Computed values

When ordered MgSe0.4Te0.6 (R3m) is calculated with DFT (PBEsol), the ΔH_f is -1.0 eV/atom.

When AlIn3GeO8 (Cm) is calculated with optPBE-vdW (remark: doubtful: it includes the strain energy of another functional's geometry), the ΔH_f is -1.9 eV/atom.

When tin indium selenide (SnIn2Se4) (R-3m) is calculated with r2SCAN meta-GGA (remark: doubtful: it includes the strain energy of another functional's geometry), the ΔH_f is -0.6 eV/atom.

As measured, NiSb2 (Pnnm) has a formation enthalpy of -74.1 kJ/mol (ε). When NiSb2 (Pnnm) is calculated with SCAN (remark: doubtful: it includes the strain energy of another functional's geometry), the ΔH_f is -0.2 eV/atom.

When the Au-Pt-Ga compound Au3PtGa4 (P4/mmm) is calculated with optB88-vdW (remark: doubtful: it includes the strain energy of another functional's geometry), the ΔH_f is -0.1 eV/atom.

When CaBi2S3O (Cm) is calculated with HSE06 hybrid DFT, the ΔH_f is -1.0 eV/atom.

When Ag4H3F (I4/mmm) is calculated with DFT (PBEsol), the ΔH_f is 0.0 eV/atom.

When Zn3Ge3P3SbAs2 (Cm) is calculated with SG4, the ΔH_f is -0.1 eV/atom.

When the Ti-Ni-Pd compound Ti2Ni5Pd (C222) is calculated with DFT-LDA, the ΔH_f is -0.5 eV/atom.

When the Sr-Au-Zn-Ga compound SrAu2ZnGa (I-4m2) is calculated with vdW-DF-cx, the ΔH_f is -0.5 eV/atom.

We ran mBEEF on the Ta-Ti-Ni compound Ta2Ti3Ni (R-3m) (remark: doubtful: it includes the strain energy of another functional's geometry) and found that its ΔH_f is -0.1 eV/atom.

We ran DFT (PBEsol) on magnesium lead oxide (Mg2PbO4) (Fd-3m) and found that its ΔH_f is -2.0 eV/atom.

We ran DFT (PBEsol) on indium gallium aluminum arsenide (In2GaAlAs4) (Pmm2) and found that its ΔH_f is -0.3 eV/atom.

We ran HSE06+D3(BJ) on ZrTiS4Br4 (C2) and found that its ΔH_f is -1.4 eV/atom.

When Cs3RbCa4As2Sb2 (I4mm) is calculated with DFT-LDA, the ΔH_f is -0.9 eV/atom.

We ran vdW-DF-C09 on Zn5SSe2Te2 (I4mm) and found that its ΔH_f is -0.3 eV/atom.

When Ga5PBi2Sb2 (R3m) is calculated with HSE06 hybrid DFT (remark: doubtful: it includes the strain energy of another functional's geometry), the ΔH_f is -0.1 eV/atom.

We ran r2SCAN meta-GGA on the Mn-Co-Al compound Mn2CoAl (P4mm) and found that its ΔH_f is -0.2 eV/atom.

We ran r2SCAN+D4 on sodium silver chloride (Na2AgCl3) (Immm) (remark: doubtful: it includes the strain energy of another functional's geometry) and found that its ΔH_f is -1.6 eV/atom.

When the Pd-Cu compound PdCu3 (Pmm2) is calculated with HSE06 hybrid DFT (remark: doubtful: it includes the strain energy of another functional's geometry), the ΔH_f is -0.1 eV/atom.

We ran AM05 on CdZn3Si2O8 (R-3m) (remark: doubtful: it includes the strain energy of another functional's geometry) and found that its ΔH_f is -1.8 eV/atom.

When SnGe2Si3N8 (R-3m) is calculated with vdW-DF3-opt1, the ΔH_f is -0.6 eV/atom.

When Ca4Cu2SbAsBi2 (Cm) is calculated with DFT (PBEsol), the ΔH_f is -0.7 eV/atom.

When chromium cadmium indium fluoride (CrCdInF6) (P312) is calculated with r2SCAN meta-GGA, the ΔH_f is -2.6 eV/atom.

We ran LAK on TaCu3 (P63/mmc) and found that its ΔH_f is 0.2 eV/atom.

When Hf2GeS4Se2 (Cm) is calculated with N12 (remark: doubtful: it includes the strain energy of another functional's geometry), the ΔH_f is -0.9 eV/atom.

When Rb2SO2F4 (I4/mmm) is calculated with HSE06 hybrid DFT, the ΔH_f is -2.0 eV/atom.

When Ta4NbCN4 (P3m1) is calculated with HSE06 hybrid DFT (remark: doubtful: it includes the strain energy of another functional's geometry), the ΔH_f is -1.1 eV/atom.

When ordered PbGe0.25Sn0.75 (Amm2) is calculated with r2SCAN+rVV10, the ΔH_f is 0.2 eV/atom.

When HfTiPtSe6 (P3m1) is calculated with BEEF-vdW, the ΔH_f is -0.9 eV/atom.

We ran optB88-vdW on yttrium silver antimonide (YAg5Sb) (P4/mmm) (remark: doubtful: it includes the strain energy of another functional's geometry) and found that its ΔH_f is 0.0 eV/atom.

We ran HSE06 hybrid DFT on the La-Y-Ni compound La2YNi2 (Cmmm) and found that its ΔH_f is -0.2 eV/atom.